Computed values

1. WNbMo<sub>2</sub> (C2/m): DFT-PBEsol ⟨d<sub>NN</sub>⟩ (W site, 8-fold coordination) 2.743 Å